- wurtzite ZnO doped with Mg (50% of all cation sites), with the dopants restricted to alternating c-planes, unstrained single-domain Zn24Mg24O48 supercell: LDA (remark: the same calculation in r2SCAN+rVV10 missed its lab check) 33 component of the piezoelectric strain tensor d 18.1 pm/V, 31 component of the piezoelectric strain tensor d -7.8 pm/V, 15 component of the piezoelectric strain tensor d -10.6 pm/V, thin-film piezoelectric coefficient d33,f along c, substrate-clamped 8.75 pm/V